Formula, Symmetry, Functional, "Rms displacement at 298 K (Zr, c) [Å]", "Rms displacement at 298 K (Zr, perpendicular to c) [Å]", "Rms displacement at 298 K (Si, c) [Å]", "Rms displacement at 298 K (Si, perpendicular to c) [Å]", "Rms displacement at 298 K (S, c) [Å]", "Rms displacement at 298 K (S, perpendicular to c) [Å]"
ZrSiS, P4/nmm, r2SCAN, 0.059, 0.057, 0.067, 0.065, 0.071, 0.064